First-principles data

Calculations on the (010) surface of MgZn2S3 in Cm (11.5 Å film) with GGA-PBE yield an electron affinity of 3.17 eV.
Calculations on the (001) face of stishovite (O2Si) in P42/mnm (6.7 Å thick) with GGA-PBE yield an electron affinity of 4.57 eV. As measured, O2Si (phase not stated) has an electron affinity of 0.9 eV.
Calculations on the (11-20) face of AsO6PbSb in P312 (10.4 Å thick) with HSE06@PBE yield an electron affinity of 4.11 eV.
With LDA, we obtain for the (11-20) face of AlInS3 in R3c (6.4 Å thick) an electron affinity of 5.13 eV.
Calculations on the (100) face of Ge5Si in I-4m2 (hydrogen-terminated film, 6.1 Å thick) with LDA yield an electron affinity of 3.46 eV.